DFT (r2SCAN) run on GaNbO3 in C2/m, no. 12 finished: total magnetic moment per atom = 0.0 μB/atom
r2SCAN+rVV10 run on KLiMgTe2 in I-4m2 finished: volume per atom = 30 A^3/atom
r2SCAN+rVV10 run on AgC2Sb in P21/m, no. 11 finished: ΔE_f = 1.0 eV/atom
r2SCANh run on Cs2AuI in Fm-3m, no. 225 finished: total magnetic moment per atom = 0.0 μB/atom
DFT (r2SCAN) run on calomel (mercurous chloride) finished: shear modulus μ = 6.9 GPa, tensile modulus = 18.6 GPa; vs lab value: shear modulus 6.87 GPa (tetragonal, single crystal, 298 K, isotropic Hill average from single-crystal elastic constants, ultrasonic pulse)
DFT (PBEsol) run on Sc5Hf3Ni8 in Pm-3m, no. 221 finished: compression modulus = 135 GPa
r2SCAN+rVV10 run on GeWO5 in P21/c, no. 14 finished: ΔE_f = -2.1 eV/atom
r2SCAN+U run on FeF3 in P42/mnm finished: ΔE_f = -2.6 eV/atom; vs lab value: FeF3 (trigonal, R-3c): formation enthalpy -1042 kJ/mol